With r2SCAN+rVV10, we obtain for cubic potassium thioarsenite (space group P213, No. 198) a barycentre of the filled part of the S 3p band referenced to the valence band edge E_v of -1.43 eV. Calculations on orthorhombic Ag2Te2S5 (space group Ima2, No. 46) with r2SCAN+rVV10 yield a barycentre of the filled part of the S 3p band referenced to the valence band edge E_v of -2.86 eV. Calculations on monoclinic TlCuHgSe2 (space group P2/c, No. 13) with r2SCAN+rVV10 yield a barycentre of the filled part of the Hg 5d band referenced to the valence band edge E_v of -7.37 eV, a n(Se 4p) per atom summed over filled states of 4.8 and a barycentre of the filled part of the Se 4p band referenced to the valence band edge E_v of -3.09 eV. Calculations on Cs2NaBAs2 (space group C2/m) with r2SCAN+rVV10 yield a barycentre of the filled part of the As 4p band referenced to the valence band edge E_v of -1.55 eV.